Simulation summary

Crystal  Space group  System  Method  Remark  Result
intermetallic Mn$_{3}$Sn$_{2}$  Pnma, no. 62  -2.25% (001) biaxial strain, out-of-plane dimension fixed  PET-OMat-S (machine-learned potential)  -  strain energy per atom 6.967 meV per atom; mean in-plane stress (negative in compression) -2.910 GPa
intermetallic AgCu$_{4}$NiAl$_{2}$  Pm, no. 6  fixed AgCu$_{4}$NiSn$_{2}$ cell  DFT-r2SCAN  -  ⟨d$_{NN}$⟩ 2.616 angstrom; average of the 12 shortest interatomic distances from the Al site 2.747 angstrom
selenium dioxide  P2$_{1}$2$_{1}$2$_{1}$, no. 19  2 GPa  HSE06+D3  doubtful  CBM effective mass 0.80 m0
Cu$_{6}$ZnO$_{8}$ (copper zinc oxide)  Fm$\bar{3}$m, no. 225  uniaxial strain ε = -1.5% along [111]  DFT-r2SCAN  -  mean atomic volume 12.2 Å^3/atom